Task: estimate the DFT-PBEsol result for AlGaN2(110) surface [P4/mmm, #123] (6.2 Å film).
Answer: surface energy γ 1.25 J/m^2

Task: estimate the r2SCAN+D4 result for a two-dimensional (2D) nanosheet of Bi2InSb3Te9 [Cm, #8] (1 layer) (remark: doubtful: it includes the strain energy of another functional's geometry).
Answer: E_form -0.17 eV per atom

Q: What does DFT-r2SCAN give for In6N5P [P3m1, #156]?
A: The unit cell dimension a is 3.634 Å and the cell length c is 17.90 Å.

Q: What does DFT-PBE give for Au substituting for Ni in Co3NiSi4 [R3] (1 in 4)?
A: The energy of substitution is 2.80 eV.

Task: estimate the DFT-PBE result for CoPdSi2(010) surface [P2_1/m, #11] (6.6 Å film).
Answer: average nearest-neighbor distance 2.257 Å, geometric slab thickness excluding atomic radii 4.811 Å and min. internuclear distance 2.182 Å

Q: What does PET-OMAD-S+D3(BJ) (machine-learned potential) give for Al2GaInSe3Te [Cm, #8]?
A: The bulk modulus B0 is 35 GPa.

Task: estimate the r2SCAN+D3(BJ) result for LiNa7Se4 [P-43m, #215].
Answer: E_form -1.29 eV per atom

Task: estimate the DFT-PBE result for a B-on-C substitution in CSi5 [I-4m2, #119] (1 in 5) (remark: doubtful: it includes the strain energy of another functional's geometry).
Answer: energy of substitution -0.68 eV

Task: estimate the DFT-PBE result for BPTa2(11-20) surface [R-3m, #166] (10.0 Å film).
Answer: vacuum work function 4.42 eV

Q: What does DFT (LDA) give for F4InNa(11-20) surface [R-3m, #166] (7.8 Å film)?
A: The calculated smallest direct gap is 4.105 eV.

Q: What does DFT-PBEsol give for Ga5As4Sb [Imm2]?
A: The lowest Γ-point phonon frequency excluding acoustic modes (imaginary reported as negative) is 50.71 cm⁻¹.

Task: estimate the DFT-PBE result for delta-AuSn(11-20) surface [P6_3/mmc, #194] (4.3 Å film).
Answer: surface energy γ 0.66 J/m^2

Q: What does DFT-PBEsol give for N5Nb2Ti3 [I4/mmm, #139]?
A: The cell volume per atom is 9.8 Å³/atom.

Task: estimate the DFT-PBE result for O5Ta2(010) surface [Cmmm, #65] (13.0 Å film).
Answer: electron affinity 4.62 eV
Experiment gives O5Ta2 (phase not stated) an electron affinity of 3.3 eV.

Task: estimate the DFT-PBE result for a neutral Be antisite on the S site (next to 3 Be and 1 Zn) in BeS2Zn [P3m1, #156] (under -3% of biaxial strain in the (0001) plane, 36-atom cell, from the pure elements).
Answer: E_f 6.67 eV

Q: What does DFT-r2SCAN give for an Au-on-Ca substitution in CaF4Mg [I4_1md, #109] (1 in 4)?
A: The energy of substitution is 9.94 eV.

Task: estimate the HSEsol result for a (11-20) film of Ga2AsSb (about 8 Å thick ({110} on the underlying cubic axes), with P for the outermost As).
Answer: calculated smallest direct gap 1.538 eV

Task: estimate the DFT-PBEsol result for rock-salt NSc(001) surface (13.4 Å film).
Answer: calculated band gap 0.00 eV
Experimentally, bulk NSc (Fm-3m) has a band gap of 0.9 eV.

Task: estimate the MACE-MPA-0 (machine-learned potential) result for a neutral Au vacancy defect in half-Heusler AuSnY (24-atom cell, from the pure elements).
Answer: E_f 1.66 eV

Task: estimate the DFT-PBEsol result for a two-dimensional (2D) nanosheet of SSeW.
Answer: unit cell dimension a 3.208 Å, b-axis lattice constant 5.548 Å and thickness excluding van der Waals radii 3.381 Å

Task: estimate the DFT-PBE result for the (110) surface of B2 CoFe [Pm-3m] (16.1 Å film).
Answer: Fermi-level density of states 0.600 states/eV per atom, spin polarization ratio near the Fermi energy -49.38 % and largest local magnetic moment (spin contribution) 2.903 Bohr magnetons

Task: estimate the SCAN result for a two-dimensional (2D) nanosheet of Ga2STe [R3m, #160] (2 layers).
Answer: conduction-band effective mass 0.20 m_0

Task: estimate the DFT-r2SCAN result for AuSe(010) surface [C2/m, #12] (3.7 Å film) (remark: doubtful: it includes the strain energy of another functional's geometry).
Answer: surface energy γ 0.70 J/m^2

Task: estimate the DFT-PBE result for Ga2InO6Sc(10-10) surface [P-3m1, #164] (8.6 Å film).
Answer: ionization potential (IP) 6.35 eV

Task: estimate the PBE+D3(BJ) result for α-Sn (remark: doubtful).
Answer: mean density of states in a window of roughly ±0.2 eV centred on EF 0.053 states/eV per atom

Task: estimate the EAM (force field) result for AgTi3(111) surface [Pm-3m, #221] (7.0 Å film).
Answer: surface energy γ 1.20 J/m^2

Q: What does r2SCAN+D3(BJ) give for InTe [R3m, #160]?
A: The conduction-band effective mass is 0.24 m_0.
Experiment gives InTe (tetragonal, I4/mcm) an electron mass of 0.09 m_e.

Q: What does DFT-PBEsol give for BaI2Li4Se2 [P4/mmm, #123] (remark: doubtful: it includes the strain energy of another functional's geometry)?
A: The E_form is -1.36 eV per atom.

Task: estimate the DFT-r2SCAN result for a neutral C vacancy defect (next to 4 W) in C2SiW [P3m1, #156] (32-atom cell).
Answer: average outward displacement of the defect's nearest neighbors -0.285 Å and largest atomic shift in the host crystal 0.314 Å

Task: estimate the DFT-r2SCAN result for a two-dimensional (2D) nanosheet of Br2Pb.
Answer: electron affinity 4.19 eV

Task: estimate the DFT-PBE result for NZr [P6_3/mmc, #194] (remark: doubtful).
Answer: average Fermi velocity 4.597 10⁵ m/s

Task: estimate the optB88-vdW result for a two-dimensional (2D) nanosheet of BiSbSnTe4 [R3m, #160] (2 layers).
Answer: calculated band gap 0.47 eV